Simulation summary

formula; symmetry; case; method; remark; result
C₂H₆N₄NaO₄P; C2/c; -; r2SCAN+rVV10; -; "average on-site IFC (Na) 64 N/m; average on-site IFC (C) 933 N/m; average on-site IFC (P) 1002 N/m; average on-site IFC (O) 400 N/m; average on-site IFC (N) 796 N/m; average on-site IFC (H) 267 N/m"
ordered BaSr₁.₅Ca₀.₅MgSi₂O₈; Pm; CB electrons; r2SCAN + spin-orbit coupling; -; "thermoelectric power at 300 K and a carrier density of 1e+18 cm⁻³ -386 μV/K; thermoelectric power at 300 K and a carrier density of 1e+19 cm⁻³ -197 μV/K; thermoelectric power at 300 K and a carrier density of 1e+20 cm⁻³ -62 μV/K"
ordered PtSe₀.₂₅S₀.₇₅; P-4m2; CB electrons; r2SCAN + spin-orbit coupling; The undoped crystal's own electrons and holes change the coefficient by 10 μV/K or more up to 10¹⁸ per cm³ at 600 K and up to 10¹⁹ at 900 K, and the second set's often at heavier doping and lower temperature too. Those values hang on the gap, and on giving electrons and holes the same relaxation time. r2SCAN usually makes a gap too narrow. HSE06 gives these bands a gap of 1.44 eV; "peak τ-scaled power factor σS²/τ at 300 K 8.2 ×10¹⁰ W/(m K² s); peak τ-scaled power factor σS²/τ at 600 K 29 ×10¹⁰ W/(m K² s); peak τ-scaled power factor σS²/τ at 900 K 55 ×10¹⁰ W/(m K² s)"
Sr₂ScSbO₆; P2₁/c; CB electrons; r2SCAN + spin-orbit coupling; -; "thermoelectric power at 600 K and a carrier density of 1e+18 cm⁻³ -610 μV/K; thermoelectric power at 600 K and a carrier density of 1e+19 cm⁻³ -413 μV/K; thermoelectric power at 600 K and a carrier density of 1e+20 cm⁻³ -227 μV/K; thermoelectric power at 600 K and a carrier density of 1e+21 cm⁻³ -82 μV/K"
NaAcS₂; I4₁/amd; at 300 K; r2SCAN+rVV10; -; "lattice thermal conductivity along the a axis within a single 100 nm grain 1.6 W m-1 K-1; b-axis lattice thermal conductivity of a single 100 nm grain 1.6 W m-1 K-1; κL along c in a single 100 nm grain 0.76 W m-1 K-1"
Sm2ZrS5; Pnma; -; r2SCAN meta-GGA; -; "1D u_rms(Sm) at 0 K 0.034 Å; 1D u_rms(Zr) at 0 K 0.037 Å; 1D u_rms(S) at 0 K 0.049 Å"
AgCuGa₂Se₄; I-4; -; r2SCAN + spin-orbit coupling; The undoped crystal's own electrons and holes change the coefficient by 10 μV/K or more up to 10¹⁸ per cm³ at 600 K and up to 10¹⁹ at 900 K, and the second set's often at heavier doping and lower temperature too. Those values, of which some even have their sign reversed, hang on the gap, and on giving electrons and holes the same relaxation time. r2SCAN usually makes a gap too narrow. HSE06 gives these bands a gap of 1.28 eV; "Seebeck tensor component Saa at 300 K without doping -752 μV/K; Seebeck tensor component Saa at 600 K without doping -373 μV/K; Seebeck tensor component Saa at 900 K without doping -249 μV/K; c-axis Seebeck coefficient αc (undoped, T = 300 K) -610 μV/K; c-axis Seebeck coefficient αc (undoped, T = 600 K) -355 μV/K; c-axis Seebeck coefficient αc (undoped, T = 900 K) -244 μV/K"
Ba₃TiS₅; I4/mcm; p-type conduction; HSE06 + spin-orbit coupling; -; "thermoelectric power at 300 K and a carrier density of 1e+18 cm⁻³ 467 μV/K; thermoelectric power at 300 K and a carrier density of 1e+19 cm⁻³ 274 μV/K; thermoelectric power at 300 K and a carrier density of 1e+20 cm⁻³ 118 μV/K; thermoelectric power at 300 K and a carrier density of 1e+21 cm⁻³ 55 μV/K"
Ho2O3; Ia-3; at 600 K; r2SCAN meta-GGA; -; "median phonon MFP for thermal transport 69 nm; median velocity of the phonons responsible for heat conduction 2.6 km/s; median lifetime of heat-carrying phonons 22 ps"
anorthite (CAS2); P-1; CB electrons; HSE06 + spin-orbit coupling; -; "thermoelectric power at 900 K and a carrier density of 1e+18 cm⁻³ -540 μV/K; thermoelectric power at 900 K and a carrier density of 1e+19 cm⁻³ -343 μV/K; thermoelectric power at 900 K and a carrier density of 1e+20 cm⁻³ -161 μV/K"
ZnBeTe₂; I-42d; p-type conduction; r2SCAN + spin-orbit coupling; -; "thermoelectric power at 300 K and a carrier density of 1e+18 cm⁻³ 448 μV/K; thermoelectric power at 300 K and a carrier density of 1e+19 cm⁻³ 254 μV/K; thermoelectric power at 300 K and a carrier density of 1e+20 cm⁻³ 95 μV/K; thermoelectric power at 300 K and a carrier density of 1e+21 cm⁻³ 29 μV/K"
D019 WIr₃; -; -; r2SCAN meta-GGA; -; "temperature coefficient of resistivity at 300 K 0.36 % per K; ρ(77 K) 2.6 μΩ·cm; 300 K resistivity of a 8 nm line along the most conductive of the three axes 22 μΩ·cm; current-weighted average electron MFP ⟨ℓ⟩ at 300 K 6.8 nm; τ_Drude (300 K) 11 fs; Wiedemann–Franz electronic thermal conductivity at 300 K 41 W m-1 K-1"
GaTaF₆; Fm-3m; p-type conduction; r2SCAN + spin-orbit coupling; -; "thermoelectric power at 300 K and a carrier density of 1e+18 cm⁻³ 623 μV/K; thermoelectric power at 300 K and a carrier density of 1e+19 cm⁻³ 425 μV/K; thermoelectric power at 300 K and a carrier density of 1e+20 cm⁻³ 234 μV/K; thermoelectric power at 300 K and a carrier density of 1e+21 cm⁻³ 84 μV/K"
Sr₂Ca₂As₂O; I4/mmm; -; r2SCAN+rVV10; -; "phonon cutoff frequency 456 cm⁻¹; highest longitudinal-optic mode frequency at the Brillouin zone centre 431 cm⁻¹; average phonon frequency 176 cm⁻¹; equivalent Debye temperature for the first phonon frequency moment 337 K; maximum phonon gap 25 cm⁻¹; zero-point energy (ZPE) 32.6 meV per atom"
Na₃NpO₄; Fmmm; -; r2SCAN meta-GGA; -; "energy above the ground-state hull 0.0 meV per atom; energy of cohesion 4.91 eV/atom; mass density 5.82 g/cc; E_form (SOC) -2.559 eV/atom"
luzonite Ga₀.₇₅Al₀.₂₅As; -; -; r2SCAN meta-GGA; -; "average linear thermal expansion coefficient at 1000 K 6.8 ppm/°C; average linear thermal expansion coefficient at 1300 K 6.8 ppm/°C"
RhPSe; P2₁3; -; r2SCAN meta-GGA; signs depend on the cell's orientation; ionic Pockels tensor component r41^ion -0.15 pm/V
BaW₂O₆; C2/m; -; r2SCAN+U; -; "r.m.s. amplitude of vibration of barium parallel to the a axis at 298 K 0.122 Å; RMS atomic displacement (Ba, b axis, 298 K) 0.109 Å; root mean square atomic displacement (Ba, ∥ c, 298 K) 0.085 Å; r.m.s. amplitude of vibration of tungsten parallel to the a axis at 298 K 0.077 Å; RMS atomic displacement (W, b axis, 298 K) 0.075 Å; root mean square atomic displacement (W, ∥ c, 298 K) 0.096 Å"
Ba₁₀Bi₄O₃; I4/mmm; -; r2SCAN+rVV10; -; "1D u_rms(Ba) at 298 K 0.124 Å; 1D u_rms(Bi) at 298 K 0.112 Å; 1D u_rms(O) at 298 K 0.122 Å"
Zn₂SnS₄; I-42m; p-type conduction; r2SCAN + spin-orbit coupling; -; "thermoelectric power at 600 K and a carrier density of 1e+18 cm⁻³ 724 μV/K; thermoelectric power at 600 K and a carrier density of 1e+19 cm⁻³ 526 μV/K; thermoelectric power at 600 K and a carrier density of 1e+20 cm⁻³ 331 μV/K; thermoelectric power at 600 K and a carrier density of 1e+21 cm⁻³ 154 μV/K"
LaScS₃; Pnma; at 300 K; r2SCAN meta-GGA; -; "cubic-to-harmonic force ratio in percent at classical thermal displacements 17; percentage share of four-phonon interactions in the scattering of heat-conducting phonons 9; off-diagonal contribution to lattice thermal conductivity in percent 12"
CoAl₃; Pnma; -; r2SCAN meta-GGA; -; "average on-site IFC (Co) 181 N/m; average on-site IFC (Al) 134 N/m"
NiFe2(PO4)2; P21/c; at 600 K; r2SCAN+U; -; "lattice thermal conductivity along the a axis within a single 100 nm grain 2.4 W m-1 K-1; b-axis lattice thermal conductivity of a single 100 nm grain 3.2 W m-1 K-1; κL along c in a single 100 nm grain 2.4 W m-1 K-1"
Ca₃TeS₂; P-3m1; CB electrons; r2SCAN + spin-orbit coupling; -; "thermoelectric power at 300 K and a carrier density of 1e+18 cm⁻³ -499 μV/K; thermoelectric power at 300 K and a carrier density of 1e+19 cm⁻³ -303 μV/K; thermoelectric power at 300 K and a carrier density of 1e+20 cm⁻³ -127 μV/K; thermoelectric power at 300 K and a carrier density of 1e+21 cm⁻³ -32 μV/K"